MoB$_{2}$ [P6$_{3}$/mmc]
functional: r2SCAN+rVV10
density of states within about 0.2 eV of the Fermi level: 0.189 states/eV per atom